{"formula": "SnGe4Si7", "sg": "Cm", "case": "P substituting for Si (site 2 of 7), 14.3% P", "xc": "DFT-r2SCAN", "lattice parameter along the a axis [Å]": 20.23, "b-axis lattice constant [Å]": 3.972, "c-axis lattice parameter [Å]": 6.904, "mean distance between the dopant and its 4 nearest neighbours [Å]": 2.372, "ΔV/V (per-atom volumes) [%]": -1.121}